Simulation summary

| Crystal | Space group | Method | Result |
|---|---|---|---|
| orthorhombic ZnCr2O5 | Cmcm | HSE06 | calculated least direct gap 2.69 eV; density 4.83 g/cm³; energy above competing phases 171 meV/atom |
| tetragonal aluminum thiophosphate (AlPS4) | P-42c | HSE06 | calculated least direct gap 4.12 eV |
| tetragonal Cu2BeSnSe4 | I-4 | HSE06 | calculated least direct gap 1.23 eV; calculated band gap with spin-orbit coupling 1.14 eV |
| orthorhombic ScInAl2O6 | Pmc2_1 | r2SCAN | calculated least direct gap 4.34 eV |
| orthorhombic Mg2BeS3 | Cmc2_1 | HSE06 | calculated least direct gap 4.90 eV; density 2.18 g/cm³; energy above competing phases 42 meV/atom |
| tetragonal barium orthotitanate (Ba2TiO4) | I4/mmm | HSE06 | calculated least direct gap 3.47 eV; calculated band gap with spin-orbit coupling 3.28 eV |
| triclinic Nb4O9(O2) | P1 | HSE06 | calculated least direct gap 3.98 eV; calculated band gap with spin-orbit coupling 3.76 eV |
| orthorhombic KMnS2 | Pnma | HSE06 | calculated least direct gap 2.01 eV |